DFT results

Task: estimate the harmonic transition-state theory on r2SCAN+rVV10//rev-vdW-DF2 result for the dissociation of adsorbed NH$_{2}$N into adsorbed NH$_{2}$ and N on Ru(10$\bar{1}$1) (remark: the same calculation in rev-vdW-DF2 missed its lab check on barriers).
Answer: base-10 logarithm of the forward reaction rate constant in s⁻¹ at 200 °C 6.7, base-10 logarithm of the forward reaction rate constant in s⁻¹ at 300 °C 7.7, base-10 logarithm of the forward reaction rate constant in s⁻¹ at 400 °C 8.3 and log10 of the backward rate constant in site⁻¹ s⁻¹ at 300 °C and unit coverages -8.7